ωB97M(2)//PBE0-D3(BJ) gives the gas-phase reaction Rh(EtCp)(CO)2 → Rh(EtCp)(CO) + CO (remark: not checked against measurements; a ground state's spin is unsure) a bond strength as the dissociation enthalpy at T = 298 K of 231.2 kJ mol⁻¹. CCSD(T)//PBE0-D3(BJ) predicts that the gas-phase reaction PbCl2 → PbCl + Cl (remark: spin-orbit coupling is treated only roughly) has a bond strength as the dissociation enthalpy at T = 298 K of 319.2 kJ mol⁻¹. ωB97M(2)//PBE0-D3(BJ) predicts that the gas-phase reaction AlCl2(NSi2H6) → AlCl2 + NSi2H6 (NSi2H6: disilylamido) (remark: not checked against measurements) has a bond strength as the dissociation enthalpy at T = 298 K of 471.9 kJ mol⁻¹. ωB97M(2)//PBE0-D3(BJ) predicts that the gas-phase reaction WF4Cl2 → WF3Cl2 + F has a bond strength as the dissociation enthalpy at T = 298 K of 422.8 kJ mol⁻¹.